First-principles data

1. α-AlF3(01-12) with one extra AlF3 formula unit, reaction Al(hfac)* + 2 F* → AlF2(hfac)(g) at the added Al atom (originally bonded to 5 F), 1.92 nm² surface cell: rev-vdW-DF2//r²SCAN+rVV10 (remark: not checked against measurements; a state may be metastable) etch product desorption energy 2.46 eV
2. β-ZrF4(100) with one added ZrF4 unit, reaction Zr(py)2* + 4 F* → ZrF4(py)2(g) (py = pyridine) at the added Zr atom (originally bonded to 6 F), 1.54 nm² surface cell: rev-vdW-DF2//r²SCAN+rVV10 (remark: not checked against measurements; a state may be metastable; crowded by its periodic images) etch product desorption energy 2.27 eV
3. a-HfO2 surface, F surface density 6.7 nm⁻², reaction HfH* + 3 F* → Hf vacancy + HfHF3(g) at a top Hf atom (originally bonded to 5 F and 1 O), 1.19 nm² surface cell: HSE06-D3(BJ)//r²SCAN+rVV10 (remark: not checked against measurements; one patch of a glass that a learned potential made; the surface is metastable, as it has a lower form) etch product desorption energy 4.05 eV
4. a-Al2O3 surface, F surface density 7.2 nm⁻², reaction Al(py)2* + 3 F* → Al vacancy + AlF3(py)2(g) (py = pyridine) at a top Al atom (originally bonded to 2 O and 2 F), 1.11 nm² surface cell: RPBE//r²SCAN+rVV10 (remark: not checked against measurements; a state may be metastable; crowded by its periodic images; one patch of a glass that a learned potential made; the surface is metastable, as it has a lower form) etch product desorption energy 0.57 eV
5. HfF4(100) surface with one added formula unit of HfF4, reaction Hf(C2H5)* + 3 F* → HfF3(C2H5)(g) at the added Hf atom (originally bonded to 6 F), 1.52 nm² surface cell: ωB97M-V//r²SCAN+rVV10 (remark: not checked against measurements) etch product desorption energy 2.10 eV